With PBEsol, we obtain for Ti2W4Al2C5 (P-6m2) an E_form of -0.4 eV atom⁻¹.

Calculations on AlN: AlN with 2 B and 1 Si added, and 2 Al removed, in charge state +2, structure 24f4db with r2SCAN yield an energy referenced to the starting point of -3.03 eV.

Calculations on Si: silicon with 2 B added and 3 Si removed, in charge state −1, structure f1046e with PBEsol yield an energy referenced to the starting point of -0.17 eV.

With HSE06, we obtain for CsAlS2 (C2/c) a theoretical band gap of 4.7 eV.